| Crystal | Space group | System | Method | Result |
|---|---|---|---|---|
| trigonal Ta<sub>2</sub>BaO<sub>6</sub> | P-31m, no. 162 | +1.6% (0001) biaxial strain | r2SCAN | softest optical mode frequency at q = 0 (negative if unstable) 14.50 1/cm; average κ<sub>L</sub> at 300 K 3.589 W m⁻¹ K⁻¹; phonon thermal conductivity κ<sub>ph</sub> in the plane normal to c at 300 K 4.442 W m⁻¹ K⁻¹; lattice thermal conductivity in the c direction at 300 K 1.881 W m⁻¹ K⁻¹; lattice thermal conductivity (κ<sub>xx</sub> + κ<sub>yy</sub> + κ<sub>zz</sub>)/3 at 300 K with one isotope per element 3.594 W m⁻¹ K⁻¹ |
| Ta6CuSn | Pm-3 | - | PBEsol | softest optical mode frequency at q = 0 (negative if unstable) 47.28 1/cm |
| tetragonal BSi<sub>2</sub>Sb | I-42d, no. 122 | - | r2SCAN | K<sub>0</sub> 98 GPa |
| CdHg3ZnS5 | R3m | - | PBEsol | softest optical mode frequency at q = 0 (negative if unstable) 20.58 1/cm; average κ<sub>L</sub> at 300 K 1.328 W m⁻¹ K⁻¹; phonon thermal conductivity κ<sub>ph</sub> in the plane normal to c at 300 K 1.607 W m⁻¹ K⁻¹; lattice thermal conductivity (κ<sub>xx</sub> + κ<sub>yy</sub> + κ<sub>zz</sub>)/3 at 300 K with one isotope per element 1.340 W m⁻¹ K⁻¹ |
| orthorhombic ZnBa<sub>2</sub>AsP | Ima2, no. 46 | - | PBEsol | S-wave velocity of the polycrystalline material 2.028 km/s; Debye temperature derived from elastic moduli 220.3 K |
| cubic Bi<sub>3</sub>Au<sub>4</sub>Sr<sub>4</sub>Sb | P-43m, no. 215 | - | PBEsol | K<sub>0</sub> 53 GPa |
| 1T-HfSe<sub>2</sub> | P-3m1, no. 164 | - | PET-OMAD-S+D3(BJ) (machine-learned potential) | average κ<sub>L</sub> at 300 K 6.310 W m⁻¹ K⁻¹; phonon thermal conductivity κ<sub>ph</sub> in the plane normal to c at 300 K 8.207 W m⁻¹ K⁻¹; lattice thermal conductivity in the c direction at 300 K 2.517 W m⁻¹ K⁻¹; lattice thermal conductivity (κ<sub>xx</sub> + κ<sub>yy</sub> + κ<sub>zz</sub>)/3 at 300 K with one isotope per element 6.396 W m⁻¹ K⁻¹ |
| rhombohedral ZnCN<sub>2</sub> | R-3m, no. 166 | - | SCAN+rVV10 | theoretical direct gap E<sub>g</sub>,dir 3.709 eV |